{"formula": "La-doped polar orthorhombic ZrO2 (Pca2₁) with La on 6.25% of cation sites and charge-compensating vacancies on 1.56% of O sites", "case": "polar-phase (001) in-plane lattice, ε∥ = +2%, this phase in its lowest-energy epitaxial orientation, single quasirandom Zr30La2O63 supercell", "xc": "r2SCAN", "remark": "not checked against measurements", "ΔE vs. polar Pca21 film [meV per formula unit]": -13.8}